gaseous NbF4(NHMe), name: tetrafluoro(methylamido)niobium by binary-encounter-Bethe (BEB) theory on G0W0 levels//ωB97X-D3(BJ) (remark: not checked against measurements) -> peak total electron-impact ionization cross section 13.8 Å², electron energy at the peak of the ionization cross section 100 eV
the reaction Al(CH3)3* → Al(CH3)2* + CH3* on Al/Ni-terminated NiAl(110) precovered with 2.4 dmap per nm², 1.64 nm² cell, dmap: 1-dimethylamino-2-propoxide by RPBE//rev-vdW-DF2 (remark: this method puts whole depositions too far uphill; the layer rearranges into a higher form than its reference, and a lower one may exist; the layer rearranges into a lower form than its reference; the layer has a lower arrangement that the search missed) -> reaction energy (each species adsorbed separately) 0.03 eV